Q: What does PBE+U give for Na2V2B2O7 [P-31c]?
A: The volume is 13.5 Å^3/atom.